Calculated properties

Task: estimate the HSE06 result for In2BrCl [Amm2, no. 38].
Answer: assured m*_DOS,h (HSE06) 0.42 m₀